Calculated properties

TS2 of aqueous HF/HCl etching of the Si-N bond in Si(NHSiH3)(NH2)2-NHSiH3, a silicon nitride cluster, 3 further explicit waters, etchant at 1 mol/L, its parts already together, associative path; at this point: Si-O forms | B3LYP-D4/C-PCM | Si-N distance (bond to the leaving group): 1.752 Å | magnitude of the imaginary frequency: 74 cm-1 | Si-O distance (forming bond): 2.502 Å | angle between the forming bond and the bond to the leaving group: 89 degrees
the sixth transition state in the aqueous cleavage of the Si-N bond of Si(NH2)2F-N(SiH3)2 (a cluster model of silicon nitride) by water (helped by NH3), 3 further explicit waters, etchant at 1 mol/L, associative path; at this point: H transfer | B3LYP-D4/C-PCM | Si-N distance (bond to the leaving group): 1.955 Å | magnitude of the imaginary frequency: 378 cm-1
third intermediate in the aqueous cleavage of the Si-N bond of Si(NHSiH3)(OH)2-NHSiH3 (a cluster model of silicon nitride) by acid hydrolysis with H3O⁺, 3 further explicit waters, etchant at 1 mol/L, associative path; at this point: adduct | B3LYP-D4/C-PCM | Si-N distance (bond to the leaving group): 1.766 Å
transition state of the gas-phase silylation W((CH3)3CN)2(N(CH3)2)2 + Si2H6 → W((CH3)3CN)2(N(CH3)2)(SiH3) + SiH3N(CH3)2, singlet pathway | ωB97X-D3(BJ) | Si-N distance (forming bond): 1.93 Å | Si-N Mayer bond order (forming bond): 0.64
TS2 for aqueous Si–N hydrolysis of SiF3-NHSi(CH3)3 (SiCN cluster model) by H2O, 3 further explicit waters, in pure water, associative path; at this point: H transfer | B3LYP-D4/C-PCM | Si-N distance (bond to the leaving group): 1.728 Å | magnitude of the imaginary frequency: 281 cm-1
third intermediate in breaking the Si-N bond of the silicon nitride model cluster Si(NHSiH3)F2-NHSiH3 with H2F3⁻ ions in water, 3 further explicit waters, etchant at 1 mol/L, associative path; at this point: adduct | B3LYP-D4/C-PCM | Si-N distance (bond to the leaving group): 1.828 Å
intermediate 2 of Si(OH)3-NHSi(OH)3 + H2O (Si–N scission, NH3-assisted, aqueous, silicon nitride cluster model), 3 further explicit waters, etchant at 1 mol/L, associative path; at this point: adduct | B3LYP-D4/C-PCM | Si-N distance (bond to the leaving group): 2.071 Å
first transition state for breaking the Si-N bond between Si(CH2SiH3)(OH)2 and NHSiH3 (SiCN cluster model) by HF2⁻ in the presence of NH4⁺ in water, 3 further explicit waters, etchant at 1 mol/L, its parts already together, associative path; at this point: Si-F forms | B3LYP-D4/C-PCM | Si-N distance (bond to the leaving group): 1.888 Å | magnitude of the imaginary frequency: 143 cm-1 | Si-F distance (forming bond): 2.444 Å | angle between the forming bond and the bond to the leaving group: 166 degrees